DFT results

Calculations on Co4HfTaGe4 (Cmmm) with MACE-MPA-0 (machine-learned potential) yield a shear modulus (Hill average) of 55.86 GPa, a Young's modulus (Hill average) of 152.8 GPa, a Poisson's ratio (Hill average) of 0.367, a longitudinal speed of sound in a polycrystal of 5.063 km/s, a transverse speed of sound in a polycrystal of 2.318 km/s and an elastic Debye temperature of 321.6 K.
With GGA-PBEsol, we obtain for Fe2SiP (Pmc21) (spins ferromagnetic) a net moment of 0.23 μB per atom.
With GGA-PBEsol, we obtain for ZrNi₄Zn (#216) (-0.8% uniaxial strain along [001]) a density of 8.739 g/cm³, a mean distance to the nearest neighbour of 2.477 Å, a shortest distance from Zr to its first shell of neighbours of 2.757 Å, a longest distance from Zr to its first shell of neighbours of 2.891 Å and a mean transverse strain of 0.278 %.
With optB88-vdW, we obtain for ZrTe₂ (#164) (+0.75% biaxial strain in the (0001) plane) a lowest optical phonon at the zone centre (negative if imaginary) of 99.91 cm⁻¹.
With GGA-PBE, we obtain for Ga₂InHf₂N₅ (#166) a volume of 12.5 Å³ per atom.
As measured, Cu3As (phase not stated) has a formation enthalpy of -2.8 kcal/mol (298 K). Calculations on Cu3As (P63/mmc) with GGA-PBEsol yield an energy of formation of 0.10 eV per atom.
Calculations on ordered In₀.₆Ga₀.₄P₀.₄As₀.₆ (#160) (+0.5% biaxial strain in the (0001) plane) with r²SCAN yield a volume of 25.3 Å³ per atom.
With GGA-PBE, we obtain for CaCo₂CO (#69) (at 8 GPa) a longest distance from Ca to its first shell of neighbours of 2.951 Å and a change in volume of -10.97 %.
Calculations on Nb₃AsP₂ (#8) (-1% biaxial strain in the (010) plane) with r²SCAN yield a longest distance from P to its first shell of neighbours of 2.561 Å and a strain normal to the (010) plane of 0.888 %.
Calculations on Sr2TiZrO6 (P4/mmm) with r²SCAN yield a calculated band gap of 2.15 eV.
Calculations on a nanosheet of Bi₂Te₂Se (+1.6% biaxial strain in its plane) with GGA-PBEsol yield a hole mass (harmonic mean over directions) of 0.574 m_e, an energy relative to the unstrained cell of 3.698 meV/atom and a mean in-plane stress, positive in tension of 1.169 N/m.
Calculations on ordered W₀.₅Mo₀.₅Ru₃ (#187) (+1% biaxial strain in the (0001) plane) with GGA-PBE yield a density of states within about 0.2 eV of the Fermi level of 1.010 states/eV per atom.